DFT results

## Ir2ZnSi [Fm-3m]
r2SCAN results
N(EF) with SOC: 0.31 per eV per atom
cohesive energy per atom with spin-orbit coupling (SOC): 5.14 eV atom⁻¹

## iron germanide (Fe3Ge2) [R-3m, No. 166]
r2SCAN results
incompressibility: 123 GPa

## Ba-In compound Ba5In2 [Ibam, No. 72]
r2SCAN results
remark: metallic, and in good metals electrons carry most of the heat
B/G: 1.54
longitudinal speed of sound: 2.48 km/s
vt: 1.46 km/s
Debye velocity: 1.62 km/s
ΘD: 135 K
minimum lattice thermal conductivity: 0.23 W/mK

## BaIr3Zn2 [P6/mmm]
r2SCAN results
barium electric field gradient (Vzz): 0.83 ×10²¹ V/m²
quadrupole asymmetry parameter for barium: 0.00
magnitude of e²qQ/h at the Ba site: 4.74 MHz
highest-frequency Ba NQR line: 2.37 MHz
zinc electric field gradient (Vzz): -9.59 ×10²¹ V/m²
quadrupole asymmetry parameter for zinc: 0.00